First-principles data

Within GGA-PBEsol, K₂BiSbF₁₂ in Cmmm, no. 65 (remark: doubtful) is found to have a hole mass (harmonic mean over directions) of 6.478 m_e.

Within LDA, ZrSSe in C2/m, no. 12 is found to have a hole mass (harmonic mean over directions) of 0.374 m_e.